We ran r2SCAN meta-GGA on the Y-Pd-Sn compound Y2PdSn (Amm2, No. 38) and found that its principal component of the electric field gradient at the palladium site is 10.2 ×10²¹ V/m², its asymmetry parameter η of the Pd EFG tensor is 0.15, its Pd quadrupolar coupling constant CQ (absolute value) is 163 MHz, its highest NQR transition frequency for Pd is 48.6 MHz, its principal component of the electric field gradient at the tin site is -2.00 ×10²¹ V/m² and its asymmetry parameter η of the Sn EFG tensor is 0.88.
When Ta4VS8 (P63/mmc) is calculated with r2SCAN meta-GGA, the principal component of the electric field gradient at the vanadium site is 2.04 ×10²¹ V/m², the asymmetry parameter η of the V EFG tensor is 0.00, the V quadrupolar coupling constant CQ (absolute value) is 2.57 MHz and the highest NQR transition frequency for V is 0.551 MHz.
When CuC3H6S3I (P-1) is calculated with r2SCAN+rVV10, the principal component of the electric field gradient at the copper site is -3.25 ×10²¹ V/m², the asymmetry parameter η of the Cu EFG tensor is 0.07, the Cu quadrupolar coupling constant CQ (absolute value) is 17.3 MHz, the highest NQR transition frequency for Cu is 8.65 MHz, the principal component of the electric field gradient at the iodine site is -22.7 ×10²¹ V/m² and the asymmetry parameter η of the I EFG tensor is 0.68.
We ran r2SCAN meta-GGA on the Y-Ru-Ga compound Y2Ru3Ga5 (Ibam, No. 72) and found that its principal component of the electric field gradient at the yttrium site is 7.35 ×10²¹ V/m² and its asymmetry parameter η of the Y EFG tensor is 0.32.
When Sr3Ac2UN6 (C2/m) is calculated with r2SCAN meta-GGA, the principal component of the electric field gradient at the actinium site is 39.1 ×10²¹ V/m², the asymmetry parameter η of the Ac EFG tensor is 0.19, the principal component of the electric field gradient at the uranium site is 4.80 ×10²¹ V/m² and the asymmetry parameter η of the U EFG tensor is 0.58.
When the lithium zirconium phosphide LiZr5P6 (C2/m, No. 12) is calculated with r2SCAN meta-GGA, the principal component of the electric field gradient at the lithium site is 0.00 ×10²¹ V/m².
When the Hf-Ti-Sn compound HfTi12Sn3 (Pmmm, No. 47) is calculated with r2SCAN meta-GGA, the principal component of the electric field gradient at the hafnium site is -11.4 ×10²¹ V/m², the asymmetry parameter η of the Hf EFG tensor is 0.10, the Hf quadrupolar coupling constant CQ (absolute value) is 930 MHz and the highest NQR transition frequency for Hf is 199 MHz.
We ran r2SCAN meta-GGA on LaMgIn (P-62m) and found that its principal component of the electric field gradient at the lanthanum site is 10.4 ×10²¹ V/m², its asymmetry parameter η of the La EFG tensor is 0.79, its La quadrupolar coupling constant CQ (absolute value) is 51.7 MHz, its highest NQR transition frequency for La is 10.3 MHz, its principal component of the electric field gradient at the magnesium site is -0.34 ×10²¹ V/m² and its asymmetry parameter η of the Mg EFG tensor is 0.25.
When the lanthanum nickel aluminum silicide La2Ni3AlSi4 (P-4m2, No. 115) is calculated with r2SCAN meta-GGA, the principal component of the electric field gradient at the lanthanum site is 6.37 ×10²¹ V/m², the asymmetry parameter η of the La EFG tensor is 0.48, the La quadrupolar coupling constant CQ (absolute value) is 31.7 MHz, the highest NQR transition frequency for La is 6.64 MHz, the principal component of the electric field gradient at the aluminum site is -1.46 ×10²¹ V/m² and the asymmetry parameter η of the Al EFG tensor is 0.00.
We ran r2SCAN meta-GGA on B2GeRu5Sc2 (P4/mbm, No. 127) and found that its principal component of the electric field gradient at the scandium site is -2.90 ×10²¹ V/m², its asymmetry parameter η of the Sc EFG tensor is 0.61, its Sc quadrupolar coupling constant CQ (absolute value) is 15.4 MHz, its highest NQR transition frequency for Sc is 3.18 MHz, its principal component of the electric field gradient at the germanium site is 7.74 ×10²¹ V/m² and its asymmetry parameter η of the Ge EFG tensor is 0.00.
When the Ta-Rh-Be compound Ta3RhBe8 (P3m1, No. 156) is calculated with r2SCAN meta-GGA, the principal component of the electric field gradient at the rhodium site is -2.26 ×10²¹ V/m² and the asymmetry parameter η of the Rh EFG tensor is 0.00.
We ran r2SCAN+rVV10 on C13SbN2H11Br2 (Cm, No. 8) and found that its principal component of the electric field gradient at the nitrogen site is -5.25 ×10²¹ V/m², its asymmetry parameter η of the N EFG tensor is 0.09, its N quadrupolar coupling constant CQ (absolute value) is 2.59 MHz, its highest NQR transition frequency for N is 2.00 MHz, its principal component of the electric field gradient at the antimony site is -70.3 ×10²¹ V/m² and its asymmetry parameter η of the Sb EFG tensor is 0.06.
When GeO4Pt (C2/m, No. 12) is calculated with r2SCAN+rVV10, the principal component of the electric field gradient at the germanium site is 7.22 ×10²¹ V/m², the asymmetry parameter η of the Ge EFG tensor is 0.32, the Ge quadrupolar coupling constant CQ (absolute value) is 34.2 MHz and the highest NQR transition frequency for Ge is 5.65 MHz.
When V2Ga (Cmcm) is calculated with r2SCAN meta-GGA, the principal component of the electric field gradient at the gallium site is -6.90 ×10²¹ V/m², the asymmetry parameter η of the Ga EFG tensor is 0.21, the Ga quadrupolar coupling constant CQ (absolute value) is 28.5 MHz and the highest NQR transition frequency for Ga is 14.4 MHz.
When herbertsmithite (Cl2Cu3H6O6Zn) is calculated with r2SCAN+U, the principal component of the electric field gradient at the hydrogen site is 3.76 ×10²¹ V/m², the asymmetry parameter η of the H EFG tensor is 0.03, the H quadrupolar coupling constant CQ (absolute value) is 0.260 MHz, the highest NQR transition frequency for H is 0.197 MHz, the principal component of the electric field gradient at the chlorine site is 2.70 ×10²¹ V/m² and the asymmetry parameter η of the Cl EFG tensor is 0.09.
We ran r2SCAN meta-GGA on Ac2N2Te (C2/c, No. 15) and found that its principal component of the electric field gradient at the tellurium site is 8.85 ×10²¹ V/m² and its asymmetry parameter η of the Te EFG tensor is 0.81.
We ran r2SCAN meta-GGA on the Sc-Al compound ScAl8 (I4/mmm, No. 139) and found that its principal component of the electric field gradient at the scandium site is 0.08 ×10²¹ V/m², its asymmetry parameter η of the Sc EFG tensor is 0.00, its Sc quadrupolar coupling constant CQ (absolute value) is 0.449 MHz and its highest NQR transition frequency for Sc is 0.096 MHz.
We ran r2SCAN+U on the barium terbium manganese oxide BaTbMn2O5 (P4/nmm, No. 129) and found that its principal component of the electric field gradient at the barium site is 10.9 ×10²¹ V/m², its asymmetry parameter η of the Ba EFG tensor is 0.00, its Ba quadrupolar coupling constant CQ (absolute value) is 62.3 MHz and its highest NQR transition frequency for Ba is 31.2 MHz.
When the chromium manganese phosphide CrMnP (P-62m, No. 189) is calculated with r2SCAN meta-GGA, the principal component of the electric field gradient at the chromium site is 1.64 ×10²¹ V/m², the asymmetry parameter η of the Cr EFG tensor is 0.56, the Cr quadrupolar coupling constant CQ (absolute value) is 5.93 MHz, the highest NQR transition frequency for Cr is 3.12 MHz, the principal component of the electric field gradient at the manganese site is 4.01 ×10²¹ V/m² and the asymmetry parameter η of the Mn EFG tensor is 0.06.
We ran r2SCAN meta-GGA on PdCu3Ga3 (P63/m) and found that its principal component of the electric field gradient at the palladium site is 2.62 ×10²¹ V/m², its asymmetry parameter η of the Pd EFG tensor is 0.00, its Pd quadrupolar coupling constant CQ (absolute value) is 41.9 MHz, its highest NQR transition frequency for Pd is 12.6 MHz, its principal component of the electric field gradient at the copper site is 1.10 ×10²¹ V/m² and its asymmetry parameter η of the Cu EFG tensor is 0.20.
When the lithium cerium zinc arsenide LiCeZnAs2 (P3m1, No. 156) is calculated with r2SCAN meta-GGA, the principal component of the electric field gradient at the lithium site is 0.021 ×10²¹ V/m², the asymmetry parameter η of the Li EFG tensor is 0.00, the Li quadrupolar coupling constant CQ (absolute value) is 0.020 MHz, the highest NQR transition frequency for Li is 0.010 MHz, the principal component of the electric field gradient at the zinc site is -2.01 ×10²¹ V/m² and the asymmetry parameter η of the Zn EFG tensor is 0.00.
We ran r2SCAN meta-GGA on the La-Y-Ag compound La2YAg2 (P4/mbm, No. 127) and found that its principal component of the electric field gradient at the lanthanum site is -4.46 ×10²¹ V/m², its asymmetry parameter η of the La EFG tensor is 0.12, its La quadrupolar coupling constant CQ (absolute value) is 22.2 MHz, its highest NQR transition frequency for La is 4.76 MHz, its principal component of the electric field gradient at the yttrium site is 0.83 ×10²¹ V/m² and its asymmetry parameter η of the Y EFG tensor is 0.00.
We ran r2SCAN meta-GGA on the Ru-Ir-Ga compound RuIr3Ga4 (I4/mmm, No. 139) and found that its principal component of the electric field gradient at the ruthenium site is 0.75 ×10²¹ V/m², its asymmetry parameter η of the Ru EFG tensor is 0.00, its Ru quadrupolar coupling constant CQ (absolute value) is 8.33 MHz, its highest NQR transition frequency for Ru is 2.50 MHz, its principal component of the electric field gradient at the gallium site is -0.27 ×10²¹ V/m² and its asymmetry parameter η of the Ga EFG tensor is 0.40.
When Ba2Mg5Sn3 (Ibam) is calculated with r2SCAN meta-GGA, the principal component of the electric field gradient at the barium site is 2.92 ×10²¹ V/m², the asymmetry parameter η of the Ba EFG tensor is 0.49, the Ba quadrupolar coupling constant CQ (absolute value) is 16.6 MHz and the highest NQR transition frequency for Ba is 8.65 MHz.